First-principles data

Formula	Symmetry	Functional	Result
PuHS	P-6m2	r²SCAN	site moments (Pu) 4.20 μB; site moments (S) -0.07 μB
SrTi4O8 (strontium titanium oxide)	C2/m	r2SCAN+U	largest spin moment within a sphere 0.67 μB
intermetallic La4NiGa3	Pmm2	r²SCAN	states at the Fermi level 0.87 per eV per atom
potassium tetraperoxoniobate	I-42m	r²SCAN	mean Bader charge (K) 0.88 e; mean Bader charge (Nb) 2.76 e; mean Bader charge (O) -0.68 e
C9H13Cl2CoNS2	P-1	r2SCAN+rVV10	mean Bader basin volume (N) 12.4 Å³; mean Bader basin volume (H) 6.3 Å³; mean Bader basin volume (Co) 10.4 Å³; mean Bader basin volume (C) 9.9 Å³; mean Bader basin volume (S) 22.3 Å³; mean Bader basin volume (Cl) 30.0 Å³
MgBeSn2P4 (magnesium beryllium tin phosphide)	I-4	r2SCAN shifted to the HSE06 gap	refractive index at 589 nm (across c) 3.45; refractive index at 589 nm (along c) 3.41
Fe4Ni2GeSi	P-4m2	r²SCAN	net magnetic moment 1.37 μB/atom
K2PbGeCl6	R3	r2SCAN+rVV10 shifted to the HSE06 gap	refractive index at 589 nm (across c) 1.98; refractive index at 589 nm (along c) 1.94
C13H14O2	P21	r2SCAN+rVV10 shifted to the HSE06 gap	refractive index at 589 nm (at 25° from c) 1.73; refractive index at 589 nm (along b) 1.74; refractive index at 589 nm (at 42° from a) 2.09
PtAgSb (platinum silver antimonide)	F-43m	r²SCAN	reflectance (450 nm) 33 %; reflectance (550 nm) 35 %; reflectance (633 nm) 73 %; reflectance (650 nm) 76 %
AuSn2S (gold tin sulfide)	R-3m	r²SCAN	calculated band gap with spin-orbit coupling 0.00 eV
intermetallic BaMgAu2In	I-4m2	r²SCAN	shear modulus 16.2 GPa; Young's modulus 44.4 GPa; Poisson ratio 0.37; density 8.67 g/cm³; hydrostatic bulk modulus 56.3 GPa; universal anisotropy index 0.73